Simulation summary

RhSn12Ge3O31F [Fmm2] by HSE06 -> density 6.81 g/cm³
Zr3B2N2 [R-3m] by r²SCAN -> density 6.77 g/cm³, energy above competing phases 24 meV/atom, cohesive energy 7.11 eV/atom, states at Fermi level 0.19 per eV per atom
ZrGaAlSi [I-4m2] by r²SCAN -> density 5.41 g/cm³, energy above competing phases 83 meV/atom, cohesive energy 4.65 eV/atom, states at Fermi level 0.42 per eV per atom
K2Mn(SO4)F3 [Pbcn] by r2SCAN+U -> density 2.88 g/cm³, energy above competing phases -21 meV/atom [measured: density 2.87 g/cm³ (single crystal, X-ray density)]
Ge4HfO10 [No. 58] by r²SCAN -> density 7.06 g/cm³, energy above competing phases 39 meV/atom, cohesive energy 5.51 eV/atom
NiO7TcV [No. 147] by r2SCAN+U+rVV10 -> density 4.39 g/cm³, energy above competing phases 12 meV/atom
As3Ga4P [No. 215] by r2SCAN+rVV10 -> density 5.08 g/cm³, cohesive energy 3.56 eV/atom
Mo3Ga2N [P4132] by r²SCAN -> density 9.28 g/cm³, energy above competing phases 165 meV/atom, cohesive energy 4.74 eV/atom, states at Fermi level 0.78 per eV per atom